DFT results

r2SCAN+rVV10 predicts that a CuInP2S6-type monolayer of CuInP2Se6 (at +1% biaxial strain, relaxed from a polar start, dipole pointing up) (remark: not checked against measurements) has a Γ-point valence band edge referenced to the upper vacuum level of -5.679 eV and a vacuum-aligned CBM at the Gamma point (top-side vacuum reference) of -4.343 eV. r2SCAN+rVV10 gives a bilayer of H-MoSTe (S-Mo-Te from the bottom) on H-MoSTe (Te-Mo-S from the bottom) in AbA CbC stacking (sites labeled bottom to top, uppercase for anions and lowercase for cations) (remark: not checked against measurements) a Γ-point valence band edge referenced to the upper vacuum level of -3.781 eV, a wavefunction weight on layer 1 from the bottom at the valence band edge E_v of 50 %, a wavefunction weight on layer 2 from the bottom at the valence band edge E_v of 50 %, a CB edge position (K point) vs. top vacuum level of -3.445 eV, a fraction of the CBM state localized on layer 1 from the bottom of 50 % and a fraction of the CBM state localized on layer 2 from the bottom of 50 %. r2SCAN+rVV10 predicts that monolayer PtS2 on a polar monolayer of CuBiP2S6 (√3×√3 on 1×1 cells, rotated by 30°, the polar layer strained to fit, the polar layer's dipole towards PtS2, which lies on its side with the Cu) (remark: not checked against measurements) has a valence band maximum relative to the vacuum above (at 0.47 of the way from Γ to M in the supercell's folded zone) of -6.074 eV, a wavefunction weight on layer 1 from the bottom at the valence band edge E_v of 89 %, a wavefunction weight on layer 2 from the bottom at the valence band edge E_v of 11 %, a conduction band minimum relative to the vacuum above (at 0.72 of the way from Γ to K in the supercell's folded zone) of -4.626 eV, a fraction of the CBM state localized on layer 1 from the bottom of 4 % and a fraction of the CBM state localized on layer 2 from the bottom of 96 %. r2SCAN+rVV10 gives a bilayer of boron phosphide on WSSe (Se-W-S from the bottom) in AbA Bc stacking (registry given bottom first, anions in caps, strained to a shared lattice constant a) (remark: not checked against measurements) an energy of the valence band top at K measured from the vacuum level above of -5.369 eV, a wavefunction weight on layer 1 from the bottom at the valence band edge E_v of 2 %, a wavefunction weight on layer 2 from the bottom at the valence band edge E_v of 98 %, a CB edge position (K point) vs. top vacuum level of -4.320 eV, a fraction of the CBM state localized on layer 1 from the bottom of 7 % and a fraction of the CBM state localized on layer 2 from the bottom of 93 %. rev-vdW-DF2 with spin-orbit coupling predicts that a bilayer of GaSe-type Ga2SSe (S-Ga-Ga-Se from the bottom) in AbbA CbbC stacking (sites labeled bottom to top, uppercase for anions and lowercase for cations) (remark: not checked against measurements) has a highest valence-band energy minus the top-side vacuum energy, at 0.17 of the way from the Γ point to the K point of -5.600 eV, a wavefunction weight on layer 1 from the bottom at the valence band edge E_v of 66 %, a wavefunction weight on layer 2 from the bottom at the valence band edge E_v of 34 %, a vacuum-aligned CBM at the Gamma point (top-side vacuum reference) of -4.057 eV, a fraction of the CBM state localized on layer 1 from the bottom of 24 % and a fraction of the CBM state localized on layer 2 from the bottom of 76 %. HSE06 on r2SCAN+rVV10 geometries predicts that a bilayer of H-MoSeTe (Se-Mo-Te from the bottom) in AbA CaC stacking (sites labeled bottom to top, uppercase for anions and lowercase for cations) (remark: not checked against measurements) has an energy of the valence band top at K measured from the vacuum level above of -4.347 eV, a wavefunction weight on layer 1 from the bottom at the valence band edge E_v of 99 %, a wavefunction weight on layer 2 from the bottom at the valence band edge E_v of 1 %, a CB edge position (K point) vs. top vacuum level of -3.367 eV, a fraction of the CBM state localized on layer 1 from the bottom of 0.00 % and a fraction of the CBM state localized on layer 2 from the bottom of 100 %. optB86b-vdW predicts that a bilayer of GaSe-type GaInSe2 (Se-Ga-In-Se from the bottom) on GaSe-type GaInSe2 (Se-In-Ga-Se from the bottom) in AbbA BccB stacking (sites labeled bottom to top, uppercase for anions and lowercase for cations) (remark: not checked against measurements) has a valence band maximum with respect to the top-surface vacuum level of -5.864 eV and a conduction band minimum relative to the top vacuum level of -4.838 eV. LDA predicts that a SiGeSeTe monolayer of the SnS structure type whose top side carries Si and Te and whose bottom side carries Ge and Se (relaxed from a polar initial structure) (remark: not checked against measurements; another form is lower than the polar one) has a valence band maximum with respect to the top-surface vacuum level of -3.982 eV and a conduction band minimum relative to the top vacuum level of -3.779 eV. LDA gives a bilayer of PtSSe (Se-Pt-S from the bottom) on ZrS₂ in AbC AcB stacking (registry given bottom first, anions in caps, strained to a shared lattice constant a) (remark: not checked against measurements) a valence band maximum with respect to the top-surface vacuum level of -6.519 eV and a conduction band minimum relative to the top vacuum level of -6.203 eV. HSE06 on r2SCAN+rVV10 geometries predicts that 6L WS₂ (AbA/BcB/CaC/AbA/CaC/BcB) (sites labeled bottom to top, uppercase for anions and lowercase for cations) (remark: not checked against measurements) has a Γ-point valence band edge referenced to the upper vacuum level of -5.447 eV, a wavefunction weight on layer 1 from the bottom at the valence band edge E_v of 1 %, a wavefunction weight on layer 2 from the bottom at the valence band edge E_v of 9 %, a wavefunction weight on layer 3 from the bottom at the valence band edge E_v of 27 %, a wavefunction weight on layer 4 from the bottom at the valence band edge E_v of 39 % and a wavefunction weight on layer 5 from the bottom at the valence band edge E_v of 21 %. optB86b-vdW gives a bilayer of α-In2Se3-type In2S3 (fourfold side down) on α-In2Se3-type In2S3 (fourfold side up) in AcBbA BcCaB stacking (at +4% biaxial strain, sites lettered from the bottom, anions in capitals) (remark: not checked against measurements) a valence band maximum with respect to the top-surface vacuum level of -7.143 eV and a conduction band minimum relative to the top vacuum level of -6.456 eV. LDA predicts that 2L MoSSe (SeMoS–SMoSe, AbA BcB stacking) (biaxial strain of -2%, stacking sequence read from the bottom up, capital letters denote anions) (remark: not checked against measurements) has a valence band maximum with respect to the top-surface vacuum level of -4.915 eV and a conduction band minimum relative to the top vacuum level of -4.046 eV.